Calculated properties

A surface Al atom (bonded to 3 N, and to N of the adsorbate; 1.7 Å below the adsorbate-free surface's top heavy atom) beside intact adsorbed pyridine on F-covered AlN(0001) (3 F per 4 topmost Al) (coverage 1.00 per nm²) was studied in r2SCAN+rVV10 (remark: the slab has an unscreened polarization field; a bond of the surface opens), where its Al-N bond length (min) equals 1.87 Å, its maximum bond distance r_max(Al–N) equals 1.90 Å and its substrate–adsorbate bond distance d(Al–N) equals 1.96 Å.